According to BLYP, tetragonal Al₅CuRh₄ [#123] has a density of states within about 0.2 eV of the Fermi level of 0.243 states/eV per atom.
According to r²SCAN, orthorhombic Pd₂P [#36] has a density of states within about 0.4 eV of the Fermi level of 0.336 states/eV per atom, a shear modulus (Hill average) of 32.27 GPa, a Young's modulus (Hill average) of 90.30 GPa, a Poisson's ratio (Hill average) of 0.399, a longitudinal speed of sound in a polycrystal of 4.567 km/s and a transverse speed of sound in a polycrystal of 1.872 km/s.
According to optB88-vdW, tetragonal ZnAuAgSiS₄ [#82] (+2% biaxial (001) strain at constant perpendicular cell length) has a calculated band gap of 0.76 eV.
At the PBEsol level, tetragonal K₃CsS₂ [#115] shows an elastic Debye temperature of 174.4 K.
At the HSE06 level, hexagonal VLiTe₂ [#194] shows a calculated smallest direct gap of 0.637 eV.
According to PBEsol, tetragonal Ni₁₅CoFe₄ [#123] (-1% uniaxial deformation along [110]) has a net moment of 1.13 μB per atom.
At the r²SCAN level, Y2In2Ge2N [I4/mmm] shows an energy of formation of -0.48 eV per atom.
At the HSE06 level, tetragonal Pt₂BaP [#141] (+4.5% biaxial (110) strain at constant perpendicular cell length) shows a density of states within about 0.2 eV of the Fermi level of 0.220 states/eV per atom, an energy relative to the unstrained cell of 65.33 meV/atom and a mean in-plane stress, positive in tension of 7.972 GPa.